Computed values

LAK on r2SCAN geometries predicts that a Ga atom (bonded to 4 O; 2.84 Å from the defect) at interstitial H (charge +1; as a hydroxyl; nearest metals Ga at 2.4 Å, Ga at 2.5 Å, In at 2.7 Å, Ga at 2.8 Å and In at 3.5 Å) in amorphous InGaZnO$_{4}$ with a low mass density of 5.53 g cm⁻³ (remark: such values missed their lab check; a learned potential made the glass) has a ⁷¹Ga NMR quadrupolar coupling parameter C_Q of -18.0 MHz.